Relaxed structures from a DFT study of Mn on Al's site at the Al core of the 30° Shockley partial in AlAs (F-43m)

They can include metastable forms and reference structures, such as a clean host or a free molecule. Learned potentials proposed many of the starting structures, and made any amorphous part.

The defect in the dipole's cell (Al287As288Mn, charge -2, net moment 4 μB), relaxed in r2SCAN:
576
Lattice="21.4726 -19.6914 0.9582 20.3661 19.6914 -0.876 0 0 16.0645" pbc="T T T"
As 12.512 9.413 -0.38
Al 14.848 10.225 -0.259
Al 28.775 10.255 -0.31
As 17.218 6.14 -0.209
As 24.191 6.136 -0.17
Al 19.54 6.953 -0.173
Al 26.503 6.955 -0.223
As 19.517 9.412 -0.189
As 26.471 9.41 -0.23
Al 21.838 10.231 -0.181
As 14.874 12.689 -0.236
Al 17.207 13.508 -0.159
Al 24.162 13.515 -0.173
As 21.952 2.858 -0.091
Al 24.26 3.679 -0.11
As 21.843 12.689 -0.147
As 17.269 15.968 -0.074
As 24.194 15.971 -0.096
Al 15.185 0.399 0.022
Al 22.078 0.402 0.031
Al 19.604 16.804 -0.045
As 12.925 -0.441 0.057
Al 26.915 -2.866 0.235
Al 12.979 -2.897 0.256
As 29.342 -6.955 0.384
As 31.701 -3.596 0.384
Al 10.744 -6.252 0.463
Al 31.67 -6.081 0.475
As 10.738 -3.843 0.47
As 8.407 -7 0.6
Al 6.141 -2.871 0.731
Al 34.079 -2.831 0.792
As 6.214 -0.409 0.912
Al 3.958 0.426 0.963
As 34.293 -0.411 1.119
As 41.258 -0.425 1.065
Al 38.97 0.41 1.115
As 4.238 2.882 1.208
Al 6.609 3.664 1.288
As 6.656 6.136 1.376
Al 34.565 3.776 1.462
As 34.605 6.219 1.505
Al 9.004 6.924 1.544
Al 11.345 10.259 1.605
As 11.431 2.807 1.653
As 32.279 3.048 1.679
As 13.705 6.131 1.702
Al 29.958 7.018 1.661
As 29.941 9.459 1.679
Al 13.75 3.663 1.774
Al 27.722 3.688 1.841
As 20.711 6.136 1.843
As 27.665 6.148 1.778
Al 16.034 6.949 1.785
Al 23.027 6.952 1.836
As 16.022 9.412 1.762
As 22.996 9.408 1.824
Al 18.35 10.228 1.817
Al 25.312 10.228 1.786
As 18.366 12.689 1.85
As 25.305 12.679 1.819
As 18.463 2.863 1.886
As 25.421 2.859 1.904
Al 20.776 3.678 1.904
Al 20.692 13.512 1.871
Al 23.066 16.809 1.935
As 9.536 -0.601 2.015
As 23.26 -0.421 2.044
Al 11.717 0.369 2.029
Al 18.613 0.407 2.036
Al 25.564 0.402 2.02
As 20.741 15.971 1.954
As 16.322 -0.416 2.063
As 30.099 -0.449 2.07
As 18.76 -16.817 2.195
Al 21.075 -15.987 2.164
As 21.144 -13.525 2.242
Al 21.141 -6.145 2.247
As 21.083 -3.689 2.177
Al 16.431 -2.872 2.192
Al 23.398 -2.875 2.185
Mn 32.275 0.633 2.159
Al 16.542 -12.674 2.298
Al 23.469 -12.709 2.254
As 16.54 -10.223 2.325
As 23.49 -10.247 2.28
Al 18.851 -9.413 2.28
Al 25.819 -9.439 2.327
As 18.827 -6.958 2.261
As 25.807 -6.978 2.297
Al 14.182 -6.157 2.332
As 14.138 -3.704 2.271
As 28.094 -3.707 2.28
Al 30.419 -2.853 2.33
Al 28.135 -6.162 2.368
As 30.495 -10.284 2.464
Al 11.9 -9.45 2.45
As 11.89 -7.013 2.472
As 32.836 -6.952 2.513
Al 9.565 -2.964 2.456
Al 7.249 -6.189 2.626
Al 35.18 -6.166 2.721
As 7.256 -3.751 2.698
As 35.234 -3.707 2.802
Al 37.586 -2.889 2.898
Al 7.522 0.383 2.903
As 2.826 -0.418 2.966
Al 0.544 0.418 3.022
As 37.805 -0.432 3.101
Al 35.512 0.389 3.124
As 7.806 2.829 3.298
As 35.68 2.862 3.422
Al 33.433 7.004 3.53
Al 10.183 3.582 3.598
As 10.18 6.075 3.582
As 12.513 9.414 3.637
Al 31.128 3.839 3.669
As 31.099 6.27 3.671
Al 12.508 6.934 3.687
Al 28.782 10.255 3.704
As 14.955 2.855 3.819
As 28.875 2.869 3.846
As 17.216 6.135 3.808
As 24.193 6.137 3.844
Al 19.54 6.95 3.844
Al 26.503 6.965 3.789
As 19.518 9.41 3.827
As 26.474 9.418 3.785
Al 14.847 10.231 3.759
Al 21.84 10.23 3.836
As 14.869 12.699 3.783
Al 24.168 13.515 3.843
As 21.949 2.858 3.923
Al 17.275 3.675 3.876
Al 24.254 3.68 3.903
As 21.848 12.689 3.869
Al 17.203 13.512 3.859
As 17.258 15.972 3.948
As 24.21 15.974 3.919
As 19.792 -0.417 4.049
Al 15.127 0.399 4.048
Al 22.089 0.402 4.038
Al 28.944 0.395 4.023
Al 19.593 16.805 3.974
As 12.835 -0.434 4.101
As 26.659 -0.428 4.075
As 22.219 -16.811 4.166
Al 17.612 -15.989 4.219
Al 24.557 -15.988 4.18
As 17.604 -3.693 4.202
As 24.573 -3.701 4.216
Al 19.908 -2.873 4.174
As 17.675 -13.525 4.292
As 24.627 -13.524 4.264
Al 19.989 -12.704 4.258
Al 26.967 -12.72 4.333
As 26.995 -10.251 4.348
As 20.004 -10.243 4.286
Al 15.374 -9.419 4.343
Al 22.324 -9.428 4.285
As 15.352 -6.968 4.33
As 22.306 -6.969 4.264
Al 24.629 -6.158 4.291
Al 17.659 -6.147 4.27
Al 12.963 -2.887 4.274
Al 26.894 -2.876 4.252
As 13.069 -10.247 4.437
As 29.339 -6.96 4.401
As 31.69 -3.614 4.396
Al 29.331 -9.437 4.451
Al 10.719 -6.18 4.481
Al 31.669 -6.099 4.493
As 10.683 -3.735 4.487
As 8.405 -6.993 4.616
Al 6.167 -2.884 4.744
Al 34.056 -2.851 4.794
As 6.317 -0.421 4.895
Al 32.142 0.69 4.909
Al 4.03 0.416 4.965
As 34.318 -0.407 5.135
As 41.205 -0.421 5.09
Al 38.91 0.414 5.147
As 4.253 2.877 5.221
Al 6.617 3.666 5.296
Al 34.567 3.749 5.45
As 6.661 6.138 5.388
As 34.59 6.195 5.517
As 32.262 3.011 5.649
Al 9.007 6.924 5.56
Al 11.346 10.259 5.623
As 11.414 2.802 5.673
As 13.701 6.124 5.721
Al 29.948 7.029 5.695
As 29.938 9.467 5.704
Al 13.742 3.653 5.795
Al 27.704 3.698 5.835
As 27.657 6.156 5.795
Al 16.031 6.945 5.801
As 16.022 9.409 5.775
As 22.997 9.407 5.841
Al 18.351 10.226 5.832
Al 25.313 10.225 5.805
As 25.304 12.677 5.839
As 18.466 2.862 5.902
As 25.407 2.861 5.92
Al 20.779 3.677 5.922
As 20.713 6.134 5.859
Al 23.029 6.951 5.852
As 18.368 12.687 5.862
Al 20.694 13.511 5.884
Al 23.07 16.81 5.945
As 30.219 -0.38 6.014
Al 18.622 0.406 6.04
As 20.746 15.971 5.962
As 16.334 -0.419 6.054
As 23.223 -0.427 6.075
Al 11.644 0.368 6.099
Al 25.511 0.404 6.06
As 18.745 -16.815 6.216
Al 21.066 -15.987 6.183
As 21.075 -3.695 6.197
Al 16.432 -2.874 6.201
Al 23.388 -2.88 6.204
As 21.141 -13.525 6.26
Al 16.531 -12.687 6.312
Al 23.466 -12.705 6.272
As 16.532 -10.234 6.343
As 23.492 -10.242 6.297
Al 18.845 -9.42 6.297
Al 25.822 -9.431 6.345
As 18.821 -6.965 6.281
As 25.817 -6.967 6.314
Al 14.184 -6.16 6.342
Al 21.135 -6.151 6.265
As 14.139 -3.708 6.275
As 28.113 -3.676 6.293
Al 30.441 -2.817 6.335
Al 28.146 -6.143 6.384
As 30.497 -10.284 6.481
Al 11.899 -9.451 6.453
As 11.889 -7.014 6.457
As 32.835 -6.951 6.533
Al 7.249 -6.193 6.647
Al 9.562 -2.973 6.561
Al 35.174 -6.147 6.739
As 7.25 -3.756 6.73
As 35.211 -3.677 6.828
Al 37.569 -2.875 6.917
As 9.591 -0.591 6.91
As 2.84 -0.415 6.949
Al 0.555 0.418 7.01
Al 7.423 0.403 6.969
As 37.708 -0.412 7.131
Al 35.399 0.447 7.23
As 7.787 2.842 7.318
As 35.648 2.896 7.454
Al 33.43 6.996 7.548
Al 10.175 3.579 7.621
As 10.177 6.073 7.6
Al 31.11 3.761 7.68
As 31.111 6.209 7.672
Al 12.506 6.933 7.704
As 12.514 9.414 7.653
Al 28.775 10.255 7.726
As 14.964 2.854 7.834
As 28.843 2.888 7.849
As 17.22 6.138 7.823
Al 26.5 6.957 7.813
As 19.518 9.411 7.843
As 26.47 9.411 7.805
Al 14.848 10.231 7.77
As 14.872 12.699 7.789
As 21.949 2.857 7.945
Al 17.279 3.679 7.891
Al 24.257 3.68 7.927
As 24.19 6.136 7.864
Al 19.542 6.952 7.86
Al 21.84 10.229 7.852
As 21.845 12.688 7.885
Al 17.207 13.512 7.869
Al 24.163 13.514 7.859
As 17.266 15.973 7.949
As 24.195 15.97 7.935
Al 29.003 0.441 7.971
Al 19.601 16.806 7.982
As 12.927 -0.441 8.091
As 19.773 -0.418 8.075
As 26.712 -0.416 8.057
Al 15.188 0.399 8.056
Al 22.071 0.401 8.07
As 22.223 -16.811 8.176
Al 17.598 -15.988 8.238
Al 24.561 -15.988 8.19
As 17.595 -3.693 8.22
As 24.58 -3.694 8.23
Al 19.9 -2.873 8.193
As 17.667 -13.525 8.309
As 24.629 -13.524 8.276
Al 19.984 -12.705 8.275
Al 26.97 -12.724 8.347
As 20.004 -10.244 8.302
Al 22.324 -9.427 8.302
As 15.344 -6.97 8.348
As 22.309 -6.967 8.279
Al 24.633 -6.154 8.307
Al 17.652 -6.148 8.287
Al 12.98 -2.897 8.289
Al 26.902 -2.867 8.267
As 26.996 -10.253 8.363
Al 15.366 -9.424 8.36
As 29.339 -6.956 8.417
As 31.685 -3.603 8.413
As 13.057 -10.248 8.452
Al 29.331 -9.435 8.465
Al 10.744 -6.253 8.496
Al 31.667 -6.09 8.508
As 10.739 -3.844 8.503
As 8.407 -7 8.635
Al 6.142 -2.872 8.762
Al 34.041 -2.816 8.842
As 6.216 -0.409 8.942
Al 3.961 0.426 8.992
As 41.232 -0.42 9.084
Al 38.936 0.413 9.128
As 34.189 -0.368 9.218
As 4.24 2.882 9.239
Al 6.61 3.665 9.321
As 6.658 6.137 9.409
Al 34.539 3.75 9.5
As 34.586 6.197 9.54
Al 9.005 6.926 9.577
Al 11.346 10.261 9.638
As 11.432 2.807 9.686
As 32.232 3.02 9.678
As 13.706 6.131 9.735
Al 29.958 7.011 9.697
As 29.942 9.454 9.712
Al 13.751 3.663 9.807
As 27.665 6.146 9.814
Al 16.035 6.949 9.815
As 16.023 9.413 9.789
Al 18.351 10.23 9.847
Al 25.312 10.227 9.822
As 18.464 2.862 9.921
As 25.422 2.859 9.941
Al 20.778 3.677 9.941
Al 27.724 3.688 9.884
As 20.712 6.135 9.877
Al 23.028 6.952 9.872
As 22.997 9.408 9.858
As 18.366 12.691 9.878
As 25.304 12.679 9.853
Al 20.692 13.513 9.9
As 9.536 -0.601 10.049
As 30.073 -0.432 9.992
As 20.741 15.973 9.98
Al 23.066 16.809 9.964
As 16.323 -0.417 10.098
As 23.258 -0.422 10.084
Al 11.717 0.369 10.061
Al 18.615 0.407 10.074
Al 25.561 0.403 10.064
As 18.747 -16.817 10.224
Al 21.067 -15.988 10.193
As 21.081 -3.692 10.211
Al 16.431 -2.873 10.225
Al 23.396 -2.877 10.22
As 21.14 -13.526 10.273
Al 16.527 -12.688 10.332
Al 23.467 -12.708 10.286
As 23.49 -10.246 10.312
Al 18.845 -9.42 10.313
As 18.824 -6.964 10.294
As 25.811 -6.973 10.33
Al 21.138 -6.149 10.28
As 14.138 -3.706 10.304
As 28.095 -3.693 10.312
Al 32.208 0.668 10.347
As 16.532 -10.234 10.357
Al 25.82 -9.435 10.359
Al 14.182 -6.159 10.364
Al 28.139 -6.153 10.402
Al 30.418 -2.837 10.353
As 30.496 -10.282 10.496
Al 11.901 -9.454 10.484
As 11.89 -7.016 10.505
As 32.838 -6.948 10.546
Al 9.565 -2.964 10.489
Al 7.249 -6.189 10.659
Al 35.182 -6.159 10.749
As 7.255 -3.751 10.731
As 35.237 -3.697 10.827
Al 37.593 -2.886 10.927
Al 7.522 0.383 10.935
As 2.824 -0.417 10.989
Al 0.542 0.42 11.037
As 37.809 -0.431 11.126
Al 35.511 0.375 11.209
As 7.807 2.829 11.33
As 35.663 2.855 11.463
Al 10.183 3.582 11.63
As 10.18 6.075 11.614
Al 33.435 7.002 11.57
Al 31.149 3.826 11.728
As 31.106 6.258 11.702
Al 12.508 6.934 11.719
As 12.514 9.415 11.669
Al 28.783 10.252 11.738
As 17.216 6.137 11.839
Al 26.507 6.961 11.828
As 26.475 9.415 11.819
Al 14.848 10.229 11.786
As 14.872 12.694 11.807
As 14.955 2.855 11.851
As 28.894 2.86 11.879
Al 17.275 3.676 11.908
Al 24.262 3.678 11.943
As 24.196 6.136 11.879
Al 19.539 6.952 11.876
As 19.517 9.412 11.859
Al 21.839 10.232 11.868
As 21.846 12.691 11.9
Al 17.205 13.51 11.889
Al 24.166 13.517 11.875
Al 29.004 0.384 12.047
As 21.955 2.859 11.959
As 17.263 15.97 11.975
As 24.207 15.976 11.95
Al 19.597 16.805 12.002
As 12.835 -0.435 12.133
As 19.799 -0.416 12.086
As 26.7 -0.422 12.103
Al 15.126 0.399 12.081
Al 22.098 0.403 12.081
As 22.218 -16.809 12.192
Al 17.598 -15.993 12.25
Al 24.556 -15.986 12.209
As 17.605 -3.693 12.235
As 24.579 -3.697 12.249
Al 19.909 -2.872 12.208
As 17.67 -13.528 12.324
As 24.628 -13.522 12.294
Al 19.985 -12.706 12.29
As 20.003 -10.244 12.317
Al 22.324 -9.427 12.317
As 22.309 -6.967 12.296
Al 24.632 -6.155 12.324
Al 17.659 -6.147 12.302
Al 12.963 -2.887 12.306
Al 26.901 -2.871 12.291
Al 26.968 -12.718 12.364
As 26.997 -10.247 12.379
Al 15.375 -9.421 12.376
As 15.353 -6.97 12.363
As 29.346 -6.951 12.432
As 31.705 -3.59 12.423
As 13.07 -10.25 12.47
Al 29.333 -9.431 12.482
Al 10.718 -6.181 12.513
Al 31.675 -6.081 12.522
As 10.683 -3.736 12.52
As 8.405 -6.995 12.648
Al 6.165 -2.883 12.776
Al 34.089 -2.853 12.844
As 6.313 -0.42 12.925
Al 32.292 0.668 12.944
Al 4.026 0.417 12.993
As 41.228 -0.422 13.111
Al 38.941 0.415 13.164
As 34.437 -0.445 13.257
As 4.251 2.877 13.25
Al 6.616 3.667 13.327
As 6.66 6.138 13.419
Al 34.575 3.752 13.503
As 34.599 6.2 13.555
Al 9.006 6.924 13.591
As 11.412 2.802 13.705
As 32.287 3 13.708
Al 29.956 7.022 13.729
As 29.941 9.462 13.735
Al 11.345 10.262 13.653
Al 13.741 3.653 13.827
As 13.701 6.124 13.752
As 27.666 6.145 13.829
Al 16.03 6.945 13.833
As 16.021 9.409 13.806
Al 25.312 10.226 13.836
As 18.466 2.863 13.934
Al 27.731 3.684 13.879
As 20.712 6.136 13.891
Al 23.029 6.952 13.885
As 22.996 9.408 13.872
Al 18.349 10.227 13.864
As 18.367 12.687 13.895
As 25.303 12.678 13.87
Al 20.692 13.513 13.916
As 30.296 -0.359 14.048
As 25.427 2.859 13.956
Al 20.779 3.678 13.954
As 20.744 15.972 13.995
Al 23.068 16.811 13.977
As 16.334 -0.418 14.086
As 23.255 -0.421 14.11
Al 11.642 0.368 14.131
Al 18.622 0.408 14.072
Al 25.556 0.402 14.099
As 18.748 -16.813 14.241
Al 21.067 -15.985 14.21
As 21.081 -3.691 14.23
Al 16.432 -2.874 14.233
Al 23.396 -2.876 14.238
As 21.143 -13.522 14.289
Al 16.537 -12.683 14.348
Al 23.469 -12.702 14.302
As 23.495 -10.239 14.328
Al 18.848 -9.417 14.33
As 18.825 -6.961 14.313
As 25.823 -6.962 14.346
Al 21.139 -6.147 14.297
As 14.139 -3.708 14.307
As 28.129 -3.668 14.325
As 16.536 -10.23 14.376
Al 25.825 -9.427 14.376
Al 14.184 -6.159 14.374
Al 28.153 -6.134 14.417
Al 30.461 -2.797 14.37
As 30.497 -10.283 14.512
Al 11.9 -9.45 14.486
As 11.89 -7.013 14.488
As 32.836 -6.948 14.563
Al 9.56 -2.972 14.593
Al 7.248 -6.193 14.679
Al 35.183 -6.17 14.771
As 7.248 -3.755 14.762
As 35.238 -3.715 14.858
As 9.587 -0.591 14.941
Al 37.585 -2.882 14.951
As 2.844 -0.414 14.981
Al 0.56 0.419 15.043
Al 7.419 0.403 15.001
As 37.811 -0.426 15.165
Al 35.527 0.428 15.281
As 7.785 2.842 15.35
As 35.678 2.891 15.492
As 10.176 6.073 15.632
Al 33.436 7.005 15.582
Al 10.173 3.579 15.653
Al 31.149 3.764 15.743
As 31.12 6.214 15.707
Al 12.505 6.933 15.735
As 14.963 2.854 15.866
As 28.879 2.881 15.896
Al 17.277 3.68 15.922
Al 29.087 0.432 16.042
As 19.778 -0.416 16.103
As 26.769 -0.41 16.102
As 22.223 -16.809 16.206
Al 24.561 -15.988 16.221
Al 19.903 -2.871 16.224
Al 17.614 -15.982 16.272
As 17.679 -13.519 16.342
As 24.63 -13.524 16.307
Al 19.992 -12.7 16.307
As 20.009 -10.239 16.334
Al 22.328 -9.423 16.333
As 22.314 -6.963 16.311
Al 17.654 -6.145 16.319
Al 24.638 -6.15 16.338
As 17.597 -3.69 16.251
As 24.589 -3.689 16.262
Al 26.97 -12.724 16.379
As 26.997 -10.252 16.395
Al 15.37 -9.418 16.392
As 15.346 -6.966 16.38
As 13.061 -10.24 16.484
Al 29.332 -9.434 16.497
